First-principles data

Calculations on IrIn2 (Fm-3m) (on the lattice of IrPb2) with DFT-HSE06 yield a calculated band-gap energy of 0.00 eV. Calculations on monoclinic Ni7Zn3 (C2/m, no. 12) (spins alternating (010) planes) with DFT-r2SCAN yield a magnetic moment per atom of 0.00 μB/atom. Calculations on tetragonal PdAl2F5 (P4/mmm, no. 123) with DFT-r2SCAN yield a calculated band-gap energy of 0.00 eV. Calculations on rhombohedral InGaZnO4 (R3m, no. 160) (+4.5% shear strain between [11-20] and [1-100]) with DFT-HSE06 yield a mean distance to the closest neighbouring atom of 1.981 Å, a shortest Zn–neighbor distance in the first coordination shell of 1.984 Å and a longest Zn–neighbour distance in the first coordination sphere of 2.002 Å.